First-principles data

r2SCAN on r2SCAN+rVV10 geometries gives a surface Si atom (bonded to 3 Si, and to Br of the adsorbate; 0.3 Å below the adsorbate-free surface's top heavy atom; one of 2 alike) beside reacted Br2 (split into 2 × Br (on Si)) on bare Si(100), with buckled dimers (p(2×2)) (coverage 0.85 per nm²) (remark: other products may be lower) a Bader charge of Si (ground state) of 0.49 e, a Bader charge of Si (with the core hole, counting its charge) of -0.70 e and a range of the initial-state Si 2p3/2 shifts over the like atoms (highest less lowest) of 0.27 eV. DFT-r2SCAN predicts that the vacancy-N pair (V_{O}–N_{O}) in low quartz (SiO2) (net charge -1 e) has a Bader charge of Si (one atom 0.8 Å from the defect's centre) of 2.75 e, a Bader charge of O (one atom 2.2 Å from the defect's centre) of -1.64 e, a Bader charge of O (one atom 2.3 Å from the defect's centre) of -1.62 e, a Bader charge of Si (one atom 2.3 Å from the defect's centre) of 2.06 e, a Bader charge of Si (one atom 2.7 Å from the defect's centre) of 3.18 e and a Bader charge of O (one atom 3.1 Å from the defect's centre) of -1.62 e. r2SCAN on r2SCAN+rVV10 geometries predicts that a surface Si atom (bonded to 4 Ni and Si, and to C of the adsorbate; 0.1 Å above the adsorbate-free surface's top heavy atom) beside reacted CF3COOH (split into OH (on Si) and C2F3O (on Ni and Si)) on bare (010) surface of NiSi (space group Pnma, b < a and b < c) (surface coverage 0.89 nm⁻²) (remark: the thin slab distorts; the surface is metastable, as it has a lower form; other products may be lower) has a Bader charge of Si (ground state) of 1.04 e and a Bader charge of Si (with the core hole, counting its charge) of 0.20 e. r2SCAN on r2SCAN+rVV10 geometries gives a Si atom (in SiH3; bonded to 3 H, and to Co of the surface) of reacted SiH4 (split into SiH3 (on Co) and H (on Co and Si)) on bare CoSi2(111), ending in a Si-Co-Si trilayer (coverage 0.91 per nm²) (remark: other products may be lower) a Bader charge of Si (ground state) of 1.97 e, a Bader charge of Si (with the core hole, counting its charge) of 1.07 e and an adsorbate's gain of Bader electrons with the core hole (which overstates the charge transfer) of 0.91. DFT-r2SCAN gives the vacancy-Si pair (V_{N}–Si_{N}) in beta-Si3N4 (charge state 0, on the N site with 3 Si neighbors at 1.73 Å and the N site with 3 Si neighbors at 1.73–1.74 Å) (remark: leaves out electrons in basins with no nucleus) a Bader charge of Si (one atom 1.0 Å from the defect's centre) of 1.11 e, a Bader charge of Si (one atom 1.5 Å from the defect's centre) of 2.10 e, a Bader charge of Si (one atom 2.0 Å from the defect's centre) of 2.38 e, a Bader charge of N (mean over 2 atoms 2.7 Å from the defect's centre) of -2.30 e, a Bader charge of Si (one atom 2.8 Å from the defect's centre) of 2.19 e and a Bader charge of N (mean over 2 atoms 2.9 Å from the defect's centre) of -2.31 e. r2SCAN on r2SCAN+rVV10 geometries predicts that a Si atom (bonded to C and 3 Cl, and to O of the surface) of intact adsorbed Si(nPr)Cl3 on surface-hydroxylated m-HfO2(-111) (2.3 OH_t and 2.3 OH_br per nm²) (surface coverage 0.76 nm⁻²) (remark: at best metastable, as a reacted form is lower) has a Bader charge of Si (ground state) of 2.85 e, a Bader charge of Si (with the core hole, counting its charge) of 2.10 e and an adsorbate's gain of Bader electrons with the core hole (which overstates the charge transfer) of 0.27. r2SCAN on r2SCAN+rVV10 geometries predicts that a surface Si atom (bonded to 3 C, and to Mo of the adsorbate; level with the adsorbate-free surface's top heavy atom) beside the adsorbed product of the step Si-H* + MoO2Cl2 → Si-MoO2Cl* + HCl on Si-face 4H-SiC(0001) with 1 ML of H in on-top sites (surface coverage 1.02 nm⁻²) (remark: the product may have lower forms) has a Bader charge of Si (ground state) of 1.99 e and a Bader charge of Si (with the core hole, counting its charge) of 1.02 e. r2SCAN on r2SCAN+rVV10 geometries predicts that a Si atom (in C5H16NSi2; bonded to N and 3 C) of reacted SiMe3(NHSiMe3) (split into C5H16NSi2 (on Ru) and CH3 (on Ru)) on clean (0001) surface of ruthenium (surface coverage 0.99 nm⁻²) (remark: other products may be lower) has a Bader charge of Si (ground state) of 2.86 e, a Bader charge of Si (with the core hole, counting its charge) of 2.12 e and an adsorbate's gain of Bader electrons with the core hole (which overstates the charge transfer) of 0.56. DFT-r2SCAN gives the O-Si pair (O_{i}–Si_{Ga}) in beta-Ga2O3 in #12 (charge +1, on the Ga site with 4 O at 1.84 to 1.87 Å and the O site with 3 Ga at 1.84 to 1.94 Å, atom: Si with 4 O at 1.63 to 1.65 Å, part of the defect) a Bader charge of Si (ground state) of 3.21 e. r2SCAN on r2SCAN+rVV10 geometries gives a surface Si atom (bonded to 2 Si and Ge, and to I of the adsorbate; 0.6 Å below the adsorbate-free surface's top heavy atom) beside reacted SiH2I2 (split into H2ISi (on Ge and Si) and I (on Si)) on clean, dimerized Si0.5Ge0.5(100) with p(2x2) dimer buckling (surface coverage 0.82 nm⁻²) (remark: one random arrangement of the alloy; other products may be lower) a Bader charge of Si (ground state) of 0.32 e and a Bader charge of Si (with the core hole, counting its charge) of -0.72 e.